DFT results

1. triclinic As2CuMn2O8 (space group #2): r2SCAN (remark: doubtful: the gap is so narrow that the bands may be crossed or inverted) calculated energy band gap 0.0 eV
2. wurtzite ZnS (space group P63mc): DD-RSH-CAM calculated energy band gap 4.0 eV [measured: band gap 3.91 eV (2H, 2 K, gap at Gamma)]
3. tetragonal carborundum (space group #136): SCAN calculated energy band gap 2.4 eV [measured: SiC (phase not stated): band gap 3.0 eV (indirect, at low temperature)]
4. orthorhombic AgCuHfNi (space group #47), cell parameters taken from HfRhNiCu: HSE06 calculated energy band gap 0.0 eV
5. rhombohedral KScSe2 (space group #166): B3PW91 calculated energy band gap 2.7 eV
6. tetragonal Cu2RuTa (space group #139): vdW-DF calculated energy band gap 0.0 eV
7. cubic lead dichloride (space group #225): r2SCAN calculated energy band gap 3.8 eV [measured: PbCl2 (orthorhombic, Pnma): band gap 4.88 eV (298 K)]
8. Hf2AuNi (space group Amm2): HSE12s calculated energy band gap 0.0 eV